- cubic NiSi2 (Fm-3m), substitutional vanadium impurity at the silicon site, 2.5% V doping: DFT-PBEsol density of states within about 0.4 eV of the Fermi level 0.337 states/eV per atom, spin polarisation near the Fermi level 3.59 %, net spin moment of the cell 0.765 μB, largest spin moment on one atom 0.543 μB
- monoclinic Ti2Sn2SSe7 (Cm): HISS density of states within about 0.4 eV of the Fermi level 0.124 states/eV per atom